We ran PBEsol on Zn occupying the Ni sublattice at the Σ9 (221)[1-10] symmetric tilt boundary of CsCl-structured NiAl (solute concentration per unit boundary area: 1.35 nm⁻²) (remark: not checked against measurements; a lower structure may exist) and found that its segregation energy from the same sort of site in bulk NiAl (negative if bound) (most stable site) is -0.76 eV.